Calculated properties

* KBaHgSb (P4/nmm): N12-SX strong-absorption onset (α = 10 μm⁻¹) 1.526 eV, reflectance at 589 nm 43.76 %, index of refraction n for 589 nm light 3.837, index of refraction n for 193 nm light 1.336, Im(ñ) at 193 nm 1.795
* TlRhSe2 (R-3m), on the lattice of KRhSe2: PET-OMat-S (machine-learned potential) Hill shear modulus 22.19 GPa, VRH Young's modulus 56.85 GPa, elastic constant C$_{11}$ 100.2 GPa, elastic constant C$_{12}$ 27.65 GPa, elastic constant C$_{13}$ 31.11 GPa, elastic constant C$_{33}$ 42.38 GPa
* PdTe (Fm$\bar{3}$m): r²SCAN density of states N(E) averaged over approximately E$_F$ ± 0.2 eV 0.574 states/eV per atom, mean Fermi velocity ⟨v$_F$⟩ 9.984 10⁵ m/s, Hill shear modulus 26.60 GPa, VRH Young's modulus 73.46 GPa, relative energy E$_{rel}$ (reference: P63/mmc structure) 63.42 meV per atom, ν (Hill average) 0.381
* Sr2Zn2SiGe (P-6m2): PET-OMat-S (machine-learned potential) (remark: without LO-TO splitting) maximum zone-center phonon frequency (no LO-TO splitting) 273 cm⁻¹
* C$_{14}$H$_{14}$N$_4$O$_6$ (P$\bar{1}$), P = 3 GPa: evGW@r2SCAN theoretical minimum vertical band gap 5.262 eV
* Mn$_2$Ag$_2$AsS$_6$ (C2/m), magnetic ordering: ferromagnetic: PBEsol cell volume per atom 19.1 Å³/atom
* Ga$_5$NAs$_3$Sb (R3m): PET-OMat-S (machine-learned potential) Hill shear modulus 15.19 GPa, VRH Young's modulus 41.93 GPa, ν (Hill average) 0.380, theoretical Vickers hardness (H$_v$, empirical model) 2.294 GPa, longitudinal wave speed c$_L$ in a polycrystal 3.874 km/s, polycrystalline shear wave velocity 1.704 km/s
* Cu$_4$P$_3$S$_4$ (P$\bar{1}$), -2.4% (001) biaxial strain, out-of-plane dimension fixed: r²SCAN (remark: doubtful) strain-induced change in total energy 9.663 meV per atom
* ordered Mg$_{0.875}$Zn$_{0.125}$ (P$\bar{6}$m2): HSE06 cell volume per atom 21.6 Å³/atom
* TiNbCo$_5$Pt (Pmm2): rSCAN density of states N(E) averaged over approximately E$_F$ ± 0.2 eV 0.739 states/eV per atom
* MnNi5Ga6 (Immm), +1% biaxial strain in the (001) plane: PET-OMat-S (machine-learned potential) (remark: not the ground state) cell volume per atom 12.6 Å³/atom
* Ga3Al3P4As2 (P3m1): Hartree-Fock theoretical minimum vertical band gap 8.189 eV